1. niobium subnitride [P4_2/mnm]: r²SCAN volume 13.7 Å^3/atom
2. BaSrCu2Ga2 [P-3m1]: WC calculated energy band gap 0.00 eV